First-principles data

rev-vdW-DF2 predicts that the reaction Cu(P(CH3)3)(acac)(g) + 3 Al(CH3)3(g) → CuAl2(s) + Al(acac)(CH3)2(g) + P(CH3)3(g) + 7/3 CH3CCH(g) + 35/6 H2(g) (acac: acetylacetonate) (remark: this method missed its lab check, putting depositions too far uphill) has an electronic reaction energy of 3.77 eV, a reaction free energy with each gas at 1 bar (200 °C) of -0.18 eV, a reaction free energy with each gas at 1 bar (300 °C) of -0.80 eV and a reaction free energy with each gas at 1 bar (400 °C) of -1.43 eV.

RPBE-D3//r2SCAN+rVV10 gives ZrCp(NMe2)3 adsorbed on β-Si3N4(0001) with 6.0 NH2 and 6.0 NH per nm² (undissociated, 0.67 molecules/nm²) (remark: not checked against measurements) an adsorption energy (negative if bound) of -0.98 eV.

r²SCAN gives Si segregant at the Ti-terminated Ir(111)/TiN(111) coincidence interface (preferred site, area per solute 1.02 nm², surface cell ratio 16:13, relative rotation 13.9°, residual TiN strain 0.8% / 0.8%) (remark: an idealized interface, with no sites tried inside the TiN) a shortest Si-Ir distance from the solute of 2.66 Å, a Bader charge of the Si solute of 0.89 e, a Hirshfeld magnetic moment of the Si solute of 0.00 μB and a Voronoi volume of the Si solute of 14.2 Å³.

HSE06-D3(BJ)//r2SCAN+rVV10 predicts that the reaction O-H* + CoCp(CO)2 → O-Co(CO)2* + CpH (CoCp(CO)2 = dicarbonyl(cyclopentadienyl)cobalt) on Cu2O(100) with 5.6 bridging OH/nm² (model of native copper oxide) (simulation cell cross-section 1.43 nm²) (remark: not checked against measurements; a structure isn't fully relaxed) has a reaction energy (from the separated reactants to the separated products) of 1.27 eV and a desorption energy of the gaseous product of 0.56 eV.